At the r²SCAN level, B3 BeS(1 1 0) shows an ionization energy of 6.74 eV.

At the r²SCAN level, cubic CaTiO₃ (Pm3̄m) shows a magnetic moment per atom of 0.00 μB per atom.

According to HSE06, Li₂CuVS₄ (P222) has a calculated E_gap of 1.96 eV.

At the r²SCAN level, Ra2SiO4 (P-3m1) shows a shear modulus of 29 GPa and an elastic modulus of 75 GPa.

At the r²SCAN+rVV10 level, Tl₇Bi₅ (Cm) shows a fully quasi-harmonic mean linear thermal expansivity at T = 300 K computed with r2SCAN of 27.4 ×10⁻⁶ K⁻¹, a fraction of the positive contribution to thermal expansion canceled by modes with negative Grüneisen parameters at 300 K (r2SCAN) of 4 % and a (∂T/∂P)_S at 300 K (r2SCAN+vdW) of 14.3 K/GPa.

At the r²SCAN+rVV10 level, Ca₂Y₃Se₄I₂ (P3̄m1) shows a shear modulus of 19 GPa and an elastic modulus of 48 GPa.

According to r²SCAN, Ta₄V₅CrGe₂ (Amm2) has a magnetic moment per atom of 0.00 μB per atom.

At the HSE06 with spin-orbit coupling level, rhombohedral Sb (R-3m) shows a signed inversion gap at the HSE06 level (positive if normal, negative if inverted) of -1.65 eV, a HSE06+SOC band gap of 0.00 eV and a topological gap (HSE06) of 0.00 eV.